{"formula": "HfO2", "sg": "Pca21", "case": "Li on Hf's site", "xc": "DD-RSH-CAM", "distance from the Li atom to its nearest neighbour, O (charge -3) [Å]": 2.00, "displacement of the Li atom from the lattice site (charge -3) [Å]": 0.33}